Compound, Symmetry, System, Theory, Result
tetragonal CaTi4O9, "P4/n, No. 85", conduction electrons, r2SCAN + SOC, peak thermoelectric power factor per relaxation time at 300 K 12 ×10¹⁰ W/(m K² s); peak thermoelectric power factor per relaxation time at 600 K 22 ×10¹⁰ W/(m K² s); peak thermoelectric power factor per relaxation time at 900 K 30 ×10¹⁰ W/(m K² s)
CaZn2F6, C2/m, -, DFT (r2SCAN), static εr 9
ScAl7N8, Cm, -, DFT (r2SCAN), root mean square displacement (RMSD) of nitrogen atoms along a single axis at 0 K 4.9 pm; root mean square displacement (RMSD) of nitrogen atoms along a single axis at 300 K 6.0 pm; root mean square displacement (RMSD) of aluminum atoms along a single axis at 0 K 4.2 pm; root mean square displacement (RMSD) of aluminum atoms along a single axis at 300 K 5.7 pm; root mean square displacement (RMSD) of scandium atoms along a single axis at 0 K 3.8 pm; root mean square displacement (RMSD) of scandium atoms along a single axis at 300 K 5.8 pm
trigonal Sr3ZnTa2O9, "P-3m1, No. 164", holes, r2SCAN + SOC, "S (300 K, doping 1e+18 cm⁻³) 692 uV/K; S (300 K, doping 1e+19 cm⁻³) 496 uV/K; S (300 K, doping 1e+20 cm⁻³) 311 uV/K; S (300 K, doping 1e+21 cm⁻³) 145 uV/K"